DFT results

BiPO4 [Pmn2_1] | r2SCAN shifted to the HSE06 gap + spin-orbit coupling | real part of the refractive index for E ∥ a at 589 nm: 2.09 | refractive index at 589 nm for light polarized along b: 2.08 | refractive index along the c axis at 589 nm: 2.09